Formula & Space group & Method & Minimum optical phonon frequency ω$_{min}$ at the Γ point (imaginary modes negative) [1/cm] \\
\hline
V$_2$GaSi & P6$_3$/mmc, #194 & PET-OMAD-S (machine-learned potential) & 119.6 \\
TiMoCo$_3$Ga$_3$ & P$\bar{4}$m2, #115 & PET-OMat-S (machine-learned potential) & 68.59 \\
Rh$_6$CoPt & Cmmm, #65 & MACE-MPA-0 (machine-learned potential) & 106.1 \\
AuCuIn$_2$O$_2$Se$_2$ & P$\bar{4}$m2, #115 & MACE-MPA-0 (machine-learned potential) & -72.31 \\